Simulation summary

SrMgBiI (space group R-3m)
functional: r2SCAN+rVV10
in-plane electron effective mass m*ab: 0.26 m0
c-axis electron effective mass: 2.2 m0

In1 N1 Sc2 (space group Cmcm)
functional: r2SCAN meta-GGA
imaginary dielectric function ε2 (interband only) at 0.5 eV: 19
imaginary dielectric function ε2 (interband only) at 0.75 eV: 18
imaginary dielectric function ε2 (interband only) at 1 eV: 18
imaginary dielectric function ε2 (interband only) at 1.25 eV: 16
imaginary dielectric function ε2 (interband only) at 1.5 eV: 14
imaginary dielectric function ε2 (interband only) at 2 eV: 13

C3 Ti4 (space group R-3m)
functional: r2SCAN meta-GGA
single-crystal elastic constant C11: 436 GPa
single-crystal elastic constant C12: 91.9 GPa
single-crystal elastic constant C13: 68.1 GPa
single-crystal elastic constant C33: 350 GPa
single-crystal elastic constant C44: 23.5 GPa
single-crystal elastic constant C14: 30.8 GPa

Y2PtGe2 (space group P4/mbm)
functional: r2SCAN meta-GGA
real relative permittivity (n² − k²) at 633 nm: 8.8
Im(ε) at 633 nm: 19

Co3 Cr2 Zn1 (space group P4/mmm)
functional: r2SCAN meta-GGA
free-carrier plasma frequency: 3.44 eV
root-mean-square Fermi velocity: 2.95 ×10⁵ m/s
product of electrical resistivity ρ and carrier mean free path λ: 13.4 ×10⁻¹⁶ Ω m²
ωp,min: 2.06 eV
largest principal value of ωp: 3.95 eV
resistivity–mean free path product along the best axis: 10.3 ×10⁻¹⁶ Ω m²

C38H12F10N4 (space group P-1)
functional: r2SCAN+rVV10
hole mass mh at 15 degrees from [1−10]: 0.74 m0
hole eff. mass (20° from a): 3.3 m0

F6 Fe1 Sr1 (space group R-3m)
functional: r2SCAN+U
color coordinate L*: 34
CIELAB a*: -2
b* coordinate in CIELAB colour space: 13
metric chroma C*ab: 13

MgAu3 (space group Cmcm)
functional: r2SCAN meta-GGA
mean atoms-in-molecules (AIM) basin volume for Mg: 5.6 Å³
mean atoms-in-molecules (AIM) basin volume for Au: 21.1 Å³

SrCo2B2 (space group I4/mmm)
functional: r2SCAN meta-GGA
imaginary dielectric function ε2 (interband only) at 0.5 eV: 28
imaginary dielectric function ε2 (interband only) at 0.75 eV: 21
imaginary dielectric function ε2 (interband only) at 1 eV: 18
imaginary dielectric function ε2 (interband only) at 1.25 eV: 14
imaginary dielectric function ε2 (interband only) at 1.5 eV: 11
imaginary dielectric function ε2 (interband only) at 2 eV: 14

SbPSe3 (space group Pnma)
functional: r2SCAN+rVV10
Sb 5s orbital occupancy per atom: 1.9
occupied Sb 5s band centre relative to the VBM: -8.95 eV
Sb 5p orbital occupancy per atom: 2.6
P 3p orbital occupancy per atom: 2.8
Se 4p orbital occupancy per atom: 4.3
occupied Se 4p band centre relative to the VBM: -3.19 eV

Cu9(PO4)8 (space group P-1)
functional: r2SCAN meta-GGA
Cu 3d orbital occupancy per atom: 9.1
occupied Cu 3d band centre relative to EF: -2.78 eV
P 3p orbital occupancy per atom: 1.0
occupied P 3p band centre relative to EF: -5.78 eV
O 2p orbital occupancy per atom: 5.0
occupied O 2p band centre relative to EF: -3.73 eV

Sc1 Zn1 Zr1 (space group Cmcm)
functional: r2SCAN meta-GGA
net magnetization: 0.00 μB/atom